LuF3 in P-3c1 by GGA-PBEsol (remark: doubtful) → hole eff. mass (directional harmonic avg.) 2.829 m_e